Simulation summary

Crystal & Space group & System & Method & Remark & Result \\
\hline
Na$_{2}$ZnGe$_{2}$S$_{6}$ & Cc & lead incorporated on the sodium sublattice (6-fold site), 1 in 8 & r²SCAN & - & length of lattice vector a 7.340 Å; unit-cell parameter b 12.43 Å; c lattice constant 11.51 Å; mean dopant–neighbour distance over the 6 closest atoms 3.041 Å; relative change in volume per atom 0.606 % \\
SrMgZn$_{2}$Ga$_{2}$ & C2/m & - & BEEF-vdW & - & density of states within about 0.4 eV of the Fermi energy 0.406 states/eV per atom \\
Ta$_{4}$OsRu$_{3}$ & C2 & - & PET-MAD-S 1.6 (machine-learned potential) & - & bulk modulus 210 GPa \\
ZnIn$_{2}$SnSb$_{4}$ & I$\bar{4}$2m & - & PBEsol & without LO-TO splitting & highest Γ-point phonon frequency 190 1/cm \\
VFe$_{2}$Pt$_{2}$ & - & slab model of the (001) surface, about 8 Å thick ({110} on the underlying tetragonal axes), with Ir for the outermost Pt & vdW-DF-C09 & doubtful & magnetic moment per atom 0.93 μ_B/atom \\
Ti$_{3}$CrN$_{4}$(11$\bar{2}$0) slab & R$\bar{3}$m & 4.5 Å film & PET-OMat-S (machine-learned potential) & - & surface energy 2.60 J/m^2 \\
Ca$_{4}$AuGa$_{3}$ & Pmm2 & neutral vacancy on the calcium sublattice (next to 2 Au and 5 Ga), 32-atom cell & HSE06 & - & density of states within about 0.4 eV of the Fermi energy 0.525 states/eV per atom \\
hexagonal ZnTe & P6$_{3}$mc & phosphorus incorporated on the zinc sublattice, 1 in 18 & r²SCAN & - & length of lattice vector a 4.325 Å; c lattice constant 7.141 Å; mean dopant–neighbour distance over the 4 closest atoms 2.823 Å; relative change in volume per atom 1.144 % \\
Ca4Mg2Pd5AuAs8 & P-42m & far pair & r2SCAN+SOC & - & density of states within about 0.4 eV of the Fermi energy 0.336 states/eV per atom \\
Zr$_{5}$RuFe$_{4}$(110) slab & P4/mmm & 8.9 Å film & HSE06 & doubtful: it includes the strain energy of another functional's geometry & surface energy 1.75 J/m^2 \\
Y$_{2}$CuAl$_{3}$(010) slab & Cm & 11.1 Å film & PBEsol & doubtful & density of states within about 0.2 eV of the Fermi energy 0.727 states/eV per atom \\
Ba$_{2}$Zr$_{2}$O$_{5}$ & P4/mmm & strontium incorporated on the barium sublattice (8-fold site), 1 in 8 & r²SCAN & doubtful: the k-points may have missed a band edge, or a crossing of bands & computed gap between the highest occupied and lowest unoccupied levels 0.043 eV \\
clinopyroxene CaZnGe$_{2}$O$_{6}$(001) slab & C2/c & 5.2 Å film & r²SCAN & - & CBM depth below vacuum 3.78 eV \\
ScAgTiS$_{4}$ & Imma & antimony incorporated on the titanium sublattice, 1 in 4 & r²SCAN & - & length of lattice vector a 7.413 Å; unit-cell parameter b 7.547 Å; c lattice constant 10.57 Å; mean dopant–neighbour distance over the 6 closest atoms 2.603 Å; relative change in volume per atom 2.284 % \\
Li$_{2}$NbF$_{6}$ & C2/m & - & r²SCAN & doubtful: the average over energy may be far from the value at the Fermi level itself, and can even change the other way & density of states within about 0.4 eV of the Fermi energy 0.875 states/eV per atom \\
K2NiF4-type Ca$_{2}$GeO$_{4}$ & - & - & B1WC & - & computed electronic band gap 4.83 eV \\
HfZrIr4Zn2 & P4/mmm & Ti substituting for Zr, 1 in 4 & r²SCAN & doubtful & density of states within about 0.4 eV of the Fermi energy 0.166 states/eV per atom \\
HfTi$_{2}$N(100) slab & Cmmm & 11.4 Å film & HSE06 & doubtful: it includes the strain energy of another functional's geometry & surface energy 2.08 J/m^2 \\
CsCl-type VRu & - & lead incorporated on the ruthenium sublattice, 1 in 16 & SevenNet-0 (machine-learned potential) & - & ΔE$_{sub}$ 2.05 eV \\
TaCo4Ag & F-43m & Au substituting for Ag, 1 in 4 & HSE06 & doubtful: it includes the strain energy of another functional's geometry & ΔE$_{sub}$ -1.23 eV \\
RuCoGaGe(110) slab & F$\bar{4}$3m & 10.4 Å film & HSE06 & doubtful: it includes the strain energy of another functional's geometry & surface energy 1.31 J/m^2 \\
PdCoO$_{2}$ delafossite & - & scandium incorporated on the cobalt sublattice, 1 in 7 & PBEsol & - & density of states within about 0.4 eV of the Fermi energy 0.358 states/eV per atom \\
RbTlIn$_{2}$I$_{4}$ & P2/m & - & PET-MAD-S 1.6 (machine-learned potential) & - & bulk modulus 14 GPa \\
CdZn$_{4}$S$_{2}$Te$_{3}$(010) slab & Cm & 8.3 Å film & PET-OMat-S (machine-learned potential) & - & surface energy 0.23 J/m^2 \\
TiPtS$_{4}$ & P$\bar{3}$m1 & nitrogen incorporated on the sulfur sublattice (next to 3 Ti), 1 in 16 & r2SCAN+D3(BJ) & - & density of states within about 0.4 eV of the Fermi energy 0.155 states/eV per atom \\
PtCoNi2Si2 & P4mm & - & r²SCAN & - & bulk modulus 225 GPa \\
SrAgCu$_{2}$Sb$_{2}$(10$\bar{1}$0) slab & P$\bar{3}$m1 & 15.2 Å film & r²SCAN & - & density of states within about 0.2 eV of the Fermi energy 0.431 states/eV per atom \\
Cd$_{2}$SeTe(110) slab & Pmn2$_{1}$ & 8.0 Å film & PBEsol & - & CBM depth below vacuum 4.38 eV \\
Ga5Al2As7 & Imm2 & - & r²SCAN & - & length of lattice vector a 4.013 Å; unit-cell parameter b 28.07 Å; c lattice constant 5.665 Å \\
16H polytype of CdI$_{2}$ & P6$_{3}$mc & nanosheet, 1 layer & HSE06+D3 & - & CBM depth below vacuum 3.54 eV \\
Cd5HgS3Se3 & P3m1 & neutral Cd interstitial, 36-atom cell, from the pure elements & LDA & doubtful: it includes the strain energy of another functional's geometry & formation energy 0.88 eV \\
PtAuAg$_{2}$(010) slab & C2/m & 4.2 Å film & LDA & doubtful: it includes the strain energy of another functional's geometry & surface energy 1.89 J/m^2 \\